barium iridium trioxide (BaIrO₃) [#186] by r2SCAN => formation energy from the elements -1.82 eV/atom
Cs₃Cu₂HgCl₉ [#164] by r²SCAN+U+rVV10 => shortest Cu–Cl distance 2.44 angstrom, shortest Hg–Cl distance 2.63 angstrom, shortest Cs–Cl distance 3.52 angstrom